Computed values

amorphous InGaZnO4 generated with a cooling rate of 3 K/ps, In atom (neighbours O at 2.05, 2.13, 2.14, 2.17 and 2.41 Å; nearest metal Ga at 3.05 Å; 3.35 Å from the defect) at interstitial H (charge 0; as H on metal; nearest metals Zn at 1.8 Å, Ga at 2.7 Å, Zn at 2.8 Å, Ga at 3.1 Å and Ga at 3.2 Å) / DFT-r2SCAN (remark: a learned potential made the glass; this form is never the stable one in HSE06) / s-channel spin population in the atom's projector augmented-wave sphere: -0.001 electrons / spin-up minus spin-down p occupancy of the atom's PAW sphere: -0.001 electrons / d contribution to the atomic spin moment inside the PAW sphere: 0.000 electrons